Simulation summary

L21 HfCu2Al; DFT (LDA); compression modulus 160 GPa